Computed values

At the PBEsol level, a neutral Ni vacancy in Ni2AuIn in P4/mmm (32-atom cell) (remark: doubtful: the average over energy may be far from the value at the Fermi level itself, and can even change the other way) shows a density of states within about 0.4 eV of the Fermi energy of 0.577 states/eV per atom.
According to r2SCAN+D3(BJ)-ATM, hydrogen incorporated on the oxygen sublattice (next to 4 Al) in MgAl2O4 in Cmcm (1 in 40) has an energy of substitution of 8.02 eV.
At the PBEsol level, phosphorus incorporated on the arsenic sublattice (site 2 of 4) in InGa2Al3As6 in R3 (1 in 24) shows an energy of substitution of -0.21 eV.
According to LDA, magnesium incorporated on the tin sublattice in PtCuZn3Sn2 in P6_3/mmc (1 in 12) (remark: doubtful: it includes the strain energy of another functional's geometry) has an energy of substitution of -0.63 eV.
At the r²SCAN level, Bi3InO6 in R-3 shows a length of lattice vector a of 10.33 Å and a cell length c of 10.75 Å.
At the HSE06 level, Ge substituting for Al (site 3 of 4) in TiCo2Ni3Al4 in P4mm (1 in 16) shows an energy of substitution of 0.99 eV.
At the r²SCAN level, Si4C3Ge in Pm shows a mean nearest-neighbour (NN) distance of germanium for a coordination number of 4 of 2.259 Å.
According to HSE06, a neutral vacancy on the selenium sublattice in Y6Ge3Se2Te in C2/m (36-atom cell, from the pure elements) (remark: doubtful: it includes the strain energy of another functional's geometry) has a defect formation energy of 4.80 eV.
At the TASK level, germanium incorporated on the arsenic sublattice (site 1 of 2) in Al7P5As2 in R3m (1 in 8) (remark: doubtful: the moment doesn't fit the electron count, so bands are partly filled on this k-mesh) shows a M_tot per cell of 0.808 μ_B and a maximum local spin moment of 0.217 μ_B.
At the PBEsol level, Cd2SeS in Cmmm shows a calculated density of 5.002 g/cm3, a mean nearest-neighbour (NN) spacing of 2.547 Å, a length of lattice vector a of 10.10 Å, a cell length b of 10.42 Å, a cell length c of 4.238 Å and a mean nearest-neighbour (NN) distance of selenium for a coordination number of 4 of 2.637 Å.
According to rSCAN, carbon incorporated on the silicon sublattice in Sr2AgGeSi2 in Fmmm (1 in 8) (remark: doubtful: it includes the strain energy of another functional's geometry) has an energy of substitution of 2.50 eV.
At the r²SCAN level, Pt2NiSi4 in R-3m shows a density of states within about 0.4 eV of the Fermi energy of 0.329 states/eV per atom.
According to HISS, Ti6C2N (100) in P4_2/mnm (9.9 Å film) has a workfunction of 3.04 eV.
According to r2SCAN+D3(BJ), a neutral O vacancy in BaP2O4H4 in Ccce (44-atom cell, from the pure elements) has a defect formation energy of 4.49 eV.
According to LDA, a (001)-oriented film of Ag8Zn2Ga (about 12 Å thick (on the ordered crystal's own axes), with Li for the outermost Ag) has a workfunction of 3.48 eV.
According to r²SCAN, Ba2Ag4SnGe3 in Amm2 has a calculated density of 7.218 g/cm3, a mean nearest-neighbour (NN) spacing of 2.824 Å, a length of lattice vector a of 6.636 Å, a cell length b of 6.644 Å, a cell length c of 10.88 Å and a mean nearest-neighbour (NN) distance of tin for a coordination number of 5 of 2.834 Å.
According to HSE12s, YZr2Ga (110) in Cmcm (8.3 Å film) has a density of states within about 0.2 eV of the Fermi energy of 0.843 states/eV per atom.
At the r²SCAN level, Au12InSi in R-3 (remark: doubtful: it relaxed to a cell whose proportions differ from the given one's by over 8%) shows a volume of 18.2 Å3/atom.
According to MACE-MPA-0 (machine-learned potential), a neutral vacancy on the aluminum sublattice (next to 8 Al, 1 Mo and 3 Ta) in TaMoCuAl8 in Cm (33-atom cell, from the pure elements) has a defect formation energy of 1.85 eV.
At the PBEsol level, CsK3Mg2Pb2 in Pm shows an enthalpy of formation of -0.13 eV per atom.
At the MACE-MPA-0 (machine-learned potential) level, phosphorus incorporated on the sulfur sublattice in ordered GeS0.25Se0.75 in P2_1 (1 in 4) (remark: doubtful: it includes the strain energy of another functional's geometry) shows an energy of substitution of 1.05 eV.
At the DD-PBE0 level, nitrogen incorporated on the sulfur sublattice in Ba3SSe2 in P-3m1 (1 in 4) shows a theoretical width of the largest electronic gap close to EF of 2.280 eV, a theoretical occupied-unoccupied gap of 2.280 eV, a M_tot per cell of 1 μ_B and a maximum local spin moment of 0.571 μ_B.
At the HISS level, Zr4Ti7VMo4 in I4mm (close pair) (remark: doubtful: it includes the strain energy of another functional's geometry) shows a pair interaction energy E_int (negative values indicate attraction) of 0.410 eV.
At the HSE06 level, Zn2CdHg4STe6 in Cm shows a theoretical energy gap of 0.62 eV.